Computed values

Task: estimate the r²SCAN+rVV10 result for La/Cl co-substituted tetragonal ZrO₂ of space group P42/nmc, with La on 3.12% of cation sites and Cl on 1.56% of anion sites (zero stress, one Zr₃₁LaO₆₃Cl special quasirandom structure (SQS)) (remark: not checked against measurements; the tetragonal cell is distorted, and is tetragonal only on average).
Answer: average high-frequency dielectric constant ε∞ 5.05

Task: estimate the r²SCAN+rVV10 result for tetragonal (P42/nmc) Hf0.5Zr0.5O2 with Ce on 3.12% of the cation sites (stress-free, one quasi-random Zr16Hf15CeO64 cell) (remark: not checked against measurements).
Answer: average high-frequency dielectric constant ε∞ 5.01

Q: What does DFT-r2SCAN give for Ta,N-codoped polar orthorhombic ZrO₂ (Pca2₁) with Ta on 12.5% of cation sites and N on 6.25% of anion sites (zero stress, one Zr₂₈Ta₄O₆₀N₄ special quasirandom structure (SQS)) (remark: not checked against measurements)?
A: The average high-frequency dielectric constant ε∞ is 5.36.

Q: What does DFT (LDA) give for monoclinic (P21/c) Hf0.5Zr0.5O2 with Ga on 6.25% of the cation sites and F on 3.12% of the anion sites (stress-free, one quasi-random Hf15Zr15Ga2O62F2 cell) (remark: not checked against measurements)?
A: The average high-frequency dielectric constant ε∞ is 5.03.